Simulation summary

[DFT-r2SCAN] ZrTi4In (Cmmm): elastic constant (C44) = 61.0 GPa, elastic constant (C55) = 91.8 GPa, elastic constant (C66) = 68.2 GPa
[DFT-r2SCAN] Sc4AlSnN2 (P-6m2): elastic constant (C11) = 228 GPa, elastic constant (C12) = 62.6 GPa, elastic constant (C13) = 55.2 GPa, elastic constant (C33) = 235 GPa, elastic constant (C44) = 79.2 GPa
[r2SCAN+rVV10] C₁₀H₈Cl₂HgN₂S₂ (C2/c): elastic constant (C44) = 12.8 GPa, elastic constant (C55) = 3.2 GPa, elastic constant (C66) = 1.0 GPa, elastic constant (C15) = 1.0 GPa, elastic constant (C25) = -0.4 GPa, elastic constant (C35) = 2.8 GPa
[r2SCAN+rVV10] H3PO4 (P21/c): elastic constant (C44) = 16.6 GPa, elastic constant (C55) = 17.0 GPa, elastic constant (C66) = 11.9 GPa, elastic constant (C15) = 6.4 GPa, elastic constant (C25) = -0.5 GPa, elastic constant (C35) = 6.5 GPa
[DFT-r2SCAN] V-Ga compound V₇Ga₃ (C2/m): elastic constant (C44) = 51.6 GPa, elastic constant (C55) = 81.4 GPa, elastic constant (C66) = 111 GPa, elastic constant (C15) = 33.4 GPa, elastic constant (C25) = -9.7 GPa, elastic constant (C35) = -32.6 GPa
[DFT-r2SCAN] silver bismuth tin sulfide AgBiSn₂S₄ (P2/m): elastic constant (C44) = 32.7 GPa, elastic constant (C55) = 31.3 GPa, elastic constant (C66) = 27.5 GPa, elastic constant (C15) = -14.9 GPa, elastic constant (C25) = 8.5 GPa, elastic constant (C35) = -5.6 GPa
[DFT-r2SCAN] La5Ni2Ag (I4/mcm): elastic constant (C11) = 48.9 GPa, elastic constant (C12) = 48.6 GPa, elastic constant (C13) = 36.2 GPa, elastic constant (C33) = 51.7 GPa, elastic constant (C44) = 7.6 GPa, elastic constant (C66) = 4.0 GPa
[DFT-r2SCAN] La-Co-Ni compound La₄CoNi (P2₁/m): elastic constant (C11) = 76.8 GPa, elastic constant (C12) = 30.2 GPa, elastic constant (C13) = 25.1 GPa, elastic constant (C22) = 62.9 GPa, elastic constant (C23) = 23.7 GPa, elastic constant (C33) = 63.7 GPa
[r2SCAN+rVV10] barium bismuth sulfide Ba₈Bi₅S (I4̄): elastic constant (C11) = 59.6 GPa, elastic constant (C12) = 15.9 GPa, elastic constant (C13) = 12.3 GPa, elastic constant (C33) = 47.1 GPa, elastic constant (C44) = 9.5 GPa, elastic constant (C66) = 13.8 GPa
[DFT-r2SCAN] Cu2In2O5 (Pna21): elastic constant (C11) = 250 GPa, elastic constant (C12) = 85.6 GPa, elastic constant (C13) = 116 GPa, elastic constant (C22) = 207 GPa, elastic constant (C23) = 98.2 GPa, elastic constant (C33) = 268 GPa
[DFT-r2SCAN] Ga4Sb2O9 (Pbam): elastic constant (C44) = 72.6 GPa, elastic constant (C55) = 54.1 GPa, elastic constant (C66) = 75.4 GPa
[r2SCAN+rVV10] magnesium gallium telluride MgGa₂Te₄ (I4̄2m): elastic constant (C11) = 52.8 GPa, elastic constant (C12) = 38.4 GPa, elastic constant (C13) = 22.3 GPa, elastic constant (C33) = 42.3 GPa, elastic constant (C44) = 18.8 GPa, elastic constant (C66) = 34.1 GPa
[DFT-r2SCAN] CaRh5Sb2 (Immm): elastic constant (C44) = 40.6 GPa, elastic constant (C55) = 77.2 GPa, elastic constant (C66) = 43.9 GPa
[DFT-r2SCAN] Fe-Ni compound Fe₂Ni (Cmcm): elastic constant (C11) = 222 GPa, elastic constant (C12) = 147 GPa, elastic constant (C13) = 198 GPa, elastic constant (C22) = 262 GPa, elastic constant (C23) = 115 GPa, elastic constant (C33) = 263 GPa
[r2SCAN+rVV10] BaAl2S4 (P4/nbm): elastic constant (C11) = 63.3 GPa, elastic constant (C12) = 19.1 GPa, elastic constant (C13) = 19.5 GPa, elastic constant (C33) = 112 GPa, elastic constant (C44) = 20.4 GPa, elastic constant (C66) = 15.2 GPa
[DFT-r2SCAN] Y-Co-Sn compound YCo₂Sn₂ (P2₁/m): elastic constant (C46) = -2.3 GPa
[DFT-r2SCAN] gadolinium platinum phosphide GdPtP (P6̄m2): elastic constant (C11) = 244 GPa, elastic constant (C12) = 149 GPa, elastic constant (C13) = 79.2 GPa, elastic constant (C33) = 163 GPa, elastic constant (C44) = 53.7 GPa
[DFT-r2SCAN] zirconium chromium phosphide Zr₂Cr₃₀P₁₉ (P6̄): elastic constant (C11) = 229 GPa, elastic constant (C12) = 29.0 GPa, elastic constant (C13) = 67.4 GPa, elastic constant (C33) = 251 GPa, elastic constant (C44) = 118 GPa
[DFT-r2SCAN] silver vanadium oxide AgVO₃ (P2₁/m): elastic constant (C46) = -2.7 GPa
[DFT-r2SCAN] Ba-Pd-Ga compound BaPd₂Ga₅ (Immm): elastic constant (C44) = 34.0 GPa, elastic constant (C55) = 31.2 GPa, elastic constant (C66) = 48.2 GPa
[r2SCAN+U] barium iron gallium oxide Ba₃Fe₂GaO₉ (P3̄m1): elastic constant (C11) = 264 GPa, elastic constant (C12) = 86.3 GPa, elastic constant (C13) = 76.2 GPa, elastic constant (C33) = 279 GPa, elastic constant (C44) = 78.1 GPa, elastic constant (C14) = 17.7 GPa
[DFT-r2SCAN] Mo-Pd compound MoPd₃ (R3̄m): elastic constant (C11) = 297 GPa, elastic constant (C12) = 214 GPa, elastic constant (C13) = 120 GPa, elastic constant (C33) = 364 GPa, elastic constant (C44) = 63.1 GPa, elastic constant (C14) = 27.7 GPa
[r2SCAN+U] magnesium chromium tungsten oxide Mg₂CrWO₆ (P2₁/c): elastic constant (C11) = 308 GPa, elastic constant (C12) = 151 GPa, elastic constant (C13) = 111 GPa, elastic constant (C22) = 385 GPa, elastic constant (C23) = 118 GPa, elastic constant (C33) = 336 GPa
[DFT-r2SCAN] TiMoAs2 (Pmc21): elastic constant (C11) = 191 GPa, elastic constant (C12) = 105 GPa, elastic constant (C13) = 85.4 GPa, elastic constant (C22) = 263 GPa, elastic constant (C23) = 127 GPa, elastic constant (C33) = 227 GPa